Simulation summary

compound  symmetry  theory  shear modulus of elasticity [GPa]  Young's modulus [GPa]
LuAgTe2  P3m1  r2SCAN meta-GGA  15  40
ScAg2In4  P4/mmm  r2SCAN meta-GGA  30  80
Y4RuIn3  P4/mmm  r2SCAN meta-GGA  27  72
Ta5Ge3  I4/mcm  r2SCAN meta-GGA  119  302
KDyS2  R-3m  r2SCAN meta-GGA  31  77
A-site-ordered perovskite SmCu3Fe4O12  -  r2SCAN+U  103  266
CsVO3 (caesium metavanadate)  Pbcm  r2SCAN+rVV10  16  40
AgSc5S8  F-43m  r2SCAN meta-GGA  23  64